Simulation summary

Compound & System & Functional & Remark & Adsorption energy before reaction (negative if bound) [eV] & Reaction energy (from the separated reactants to the separated products) [eV] & Reaction energy (from the separated reactants to the adsorbed products, before desorption) [eV] & Desorption energy of the gaseous product [eV] \\
\hline
Si(111), with one H on each top Si atom & etch step (*Si)GeH2Cl + HF(g) → *SiH + GeH2ClF(g) (HF breaking the last Ge-Si back bond), 1.15 nm² cell & HSE06-D3(BJ)//r²SCAN+rVV10 & not checked against measurements & -0.29 & 0.22 & -0.03 & 0.25 \\